Simulation summary

Task: estimate the harmonic transition-state theory on r2SCAN+rVV10//rev-vdW-DF2 result for the reaction Al(N(CH3)2)* → Al* + N(CH3)2* on Al/Cu-terminated η2-CuAl(001) (axes b < c < a) (remark: the same calculation in rev-vdW-DF2 missed its lab check on barriers).
Answer: log10(k_1/s⁻¹), forward step, T = 200 °C 1.6, log10(k_1/s⁻¹), forward step, T = 300 °C 3.8, log10(k_1/s⁻¹), forward step, T = 400 °C 5.4 and log₁₀(k_−1/s⁻¹), reverse step, per site with θ = 1 for each reacting adsorbate, T = 300 °C 7.9

Q: What does ωB97M-V//ωB97X-D3(BJ) give for the gas-phase dissociation Me2NNH2⁺ → NMe2⁺ (rearranged) + NH2 (parent molecule: 1,1-dimethylhydrazine) (remark: not checked against measurements)?
A: The ΔE_diss(0 K) is 1.17 eV.

Q: What does r2SCAN give for ZrO2:Sr (Pca2₁, 6.25% cation-site substitution, 3.12% of O sites vacant for charge balance) (coherent with the (001) plane of the polar phase at 0% biaxial strain, in its own most stable orientation, one SQS supercell (Zr30Sr2O62)) (remark: not checked against measurements)?
A: The energy above the polar Pca2_1 film is 0.0 meV per formula unit.

Task: estimate the ωB97M-V/SMD//B3LYP-D4 result for the fourth transition state in the aqueous cleavage of the Si-N bond of SiF3-N(SiH3)2 (a cluster model of silicon nitride) by water (helped by acetic acid) (3 further explicit waters, etchant at 1 mol/L, associative path; at this point: Si-N breaks).
Answer: Si–N(leaving group) Wiberg bond index 0.23, partial charge on the central Si from IAO population analysis 2.04 e and IAO charge on the leaving N -1.14 e

Q: What does PBE0-D3(BJ)//ωB97X-D3(BJ) give for the product complex of the gas-phase ligand exchange RuF5 + SiH3N(CH3)2 → Ru(N(CH3)2)F4 + SiH3F (quartet) (remark: not checked against measurements)?
A: The 298 K enthalpy referenced to the isolated reactants is -228.3 kJ/mol.

Q: What does r2SCAN give for As on Si's site next to B on C's site in 4H-SiC in P63mc (on the quasi-cubic site of C and the quasi-cubic site of Si, net spin 1 μB at charge +1 and 0 μB at charge 0) (remark: one charge would lose its carrier to a band; this method missed its lab check)?
A: The (1+/0) defect level above the top of the valence band is -0.10 eV and the (1+/0) defect level below the bottom of the conduction band is 2.71 eV.

Task: estimate the r2SCAN+rVV10 result for NF3 on bare hex-La2O3(0001) (molecular adsorbate, areal density 0.83 nm⁻²) (remark: at best metastable, as a reacted form is lower in r2SCAN+rVV10).
Answer: shortest interfacial N-La bond, adsorbate N to substrate La 2.92 Å and maximum change in F–N bond length upon adsorption -0.006 Å

Task: estimate the rev-vdW-DF2 result for the H adatom on Al/Ni-terminated NiAl(110) at an initial I coverage of 7.5 nm⁻² (supercell area of 0.94 nm²) (remark: this method missed its lab check on clean surfaces).
Answer: formation energy relative to H2(g) 0.00 eV and adsorption energy difference from the bare surface (positive if weaker) 0.30 eV